r²SCAN+rVV10 predicts that the reaction MoOCl4 → MoOCl3* + Cl* on Ge(100)-(2×1), with one H on each dimer atom (1.28 nm² cell) (remark: the saddle may be that of another motion) has a dTS(Mo–Ge) of the bond formed in the reaction of 3.45 Å, a dTS(Cl–Ge) of the bond formed in the reaction of 2.35 Å, a dTS(Mo–Cl) of the bond cleaved in the reaction of 3.73 Å and a lower bound on the imaginary frequency of the transition state of 16 1/cm.